{"compound": "Ga5Al2P3As4", "space_group": "P1", "system": "Sn substituting for Al (next to 4 As), 1 in 4", "method": "r²SCAN", "remark": "doubtful", "substitution energy [eV]": 2.2}
{"compound": "TiMo2Ge6", "space_group": "C222", "system": "germanium-site arsenic (As_{Ge}) (next to 5 Ge, 2 Mo and 3 Ti), sublattice concentration 1/24", "method": "PBEsol", "substitution energy [eV]": 0.2}